Computed values

With r²SCAN, we obtain for a Ga atom (bonded to 4 O; 3.94 Å from the defect) at an O vacancy (charge 0; the missing O was bonded to 2 Ga and 1 Zn; nearest metals Zn at 1.3 Å, Ga at 1.6 Å, Ga at 2.8 Å, Ga at 3.2 Å and Ga at 3.5 Å) in amorphous Ga-Zn-O with Ga:Zn = 2:1 (remark: not checked against measurements; a learned potential made the glass; includes a lasting rearrangement of the glass; with the core hole its sign may differ) a Ga 1s binding energy shift in the initial-state approximation, relative to the Ga mean in the pristine film of 0.12 eV and a Ga 1s BE shift (initial state only, same atom, defective minus pristine) of -0.03 eV.